Simulation summary

cubic ScTiW4 (F-43m)
functional: r2SCAN
ρ(300 K): 17.6 μΩ-cm

orthorhombic Y2NiCu (Amm2)
functional: r2SCAN
ρ(300 K): 24.1 μΩ-cm

rhombohedral CaNi2Si (R-3m)
functional: r2SCAN
ρ(300 K): 9.9 μΩ-cm

Ti3TaGe2 (P-3m1)
functional: r2SCAN
ρ(300 K): 47.8 μΩ-cm

orthorhombic Sc3AlC (Cmmm)
functional: r2SCAN
remark: doubtful
ρ(300 K): 98.1 μΩ-cm

hexagonal LaPtZn (P-6m2)
functional: PBEsol
ρ(300 K): 32.5 μΩ-cm

rhombohedral Ca2LaAl9 (R-3m)
functional: PBEsol
ρ(300 K): 31.9 μΩ-cm

fcc Ir (Fm-3m), ε_[110] = +0.8%, uniaxial
functional: PBEsol
ρ(300 K): 4.4 μΩ-cm
measured: unstrained Ir (Fm-3m): resistivity 5.1 μΩ cm (295 K, residual resistivity subtracted)

rhombohedral LaPdGaAl (R3m)
functional: PBEsol
ρ(300 K): 32.2 μΩ-cm

orthorhombic TiTaPdAl3 (Amm2)
functional: PBEsol
ρ(300 K): 27.8 μΩ-cm

tetragonal Hf4Al (I4/m)
functional: PBEsol
ρ(300 K): 82.5 μΩ-cm

fcc Au
functional: r2SCAN
ρ(300 K): 2.9 μΩ-cm
measured: resistivity 2.35 μΩ cm (fcc, 293 K)

tetragonal Mo4Cu (I4/m), in the unit cell of Mo4Ag
functional: r2SCAN
ρ(300 K): 50.9 μΩ-cm

cubic HfTiMoPd (F-43m), in the unit cell of HfTiMoCu
functional: r2SCAN
ρ(300 K): 10.8 μΩ-cm

hexagonal Zr3N2S (P63/mmc)
functional: r2SCAN
ρ(300 K): 48.6 μΩ-cm

Ti4CAs2N (P-3m1)
functional: PBEsol
ρ(300 K): 39.2 μΩ-cm

orthorhombic Ti5Sn (Cmmm)
functional: r2SCAN
ρ(300 K): 83.2 μΩ-cm

orthorhombic HfMoSi (Ima2)
functional: r2SCAN
ρ(300 K): 50.2 μΩ-cm

hexagonal Ta5MoN6 (P-6)
functional: r2SCAN
ρ(300 K): 67.1 μΩ-cm

cubic ScRhCuAl (F-43m)
functional: r2SCAN
ρ(300 K): 18.7 μΩ-cm

tetragonal TiSb2 (I4/mmm)
functional: PBEsol
ρ(300 K): 28.6 μΩ-cm

trigonal Ti3Nb3C4Si2 (P3m1)
functional: r2SCAN
ρ(300 K): 25.9 μΩ-cm

AuCu4Sn (F-43m)
functional: r2SCAN
ρ(300 K): 12.9 μΩ-cm

NbS (I41md)
functional: PBEsol
ρ(300 K): 30.0 μΩ-cm